Simulation summary

DFT-r2SCAN gives Mg2NiRh5B2 (space group P4/mbm) a volume of 12.4 Å³ per atom.

r2SCAN+U+rVV10 gives CuNi9O10 (space group P-1) a volume of 9.1 Å³ per atom.